DFT results

According to DFT-HSE06, an O vacancy with added N near the interface of amorphous Al2O3 on amorphous InGaZnO4 (6.4 Å into the amorphous InGaZnO4 from interface 1) (remark: one site in one model; the passivant doesn't stay bonded at the defect; includes a wider rearrangement of the stack; an unsure charge correction; its depth differs with its charge; this method missed its lab check) has a (+5/+3) charge transition level above the VBM of amorphous InGaZnO4 of 1.33 eV.
At the TASK level, a single oxygen vacancy flanked by 2 N that substitute for 2 O, near the interface of amorphous SiO2 on amorphous InGaZnO4 (3.3 Å into the amorphous InGaZnO4 from interface 1) (remark: one site in one model; a metastable level in HSE06; the glass itself may hold the carrier; includes a wider rearrangement of the stack; an unsure charge correction; the same calculation in HSE06 missed its lab check) shows a (+5/+4) charge transition level above the VBM of amorphous InGaZnO4 of 0.78 eV.